At the DFT (PBEsol) level, a sheet of GeBi2Te4 in R-3m (2 layers) shows an electron affinity χ of 4.32 eV.
According to DFT (PBE), the (110) rock-salt barium telluride surface (14.7 Å thick) has an electron affinity χ of 1.74 eV. When BaTe (cubic, Fm-3m) is measured, the electron affinity is 1.43 eV (298 K).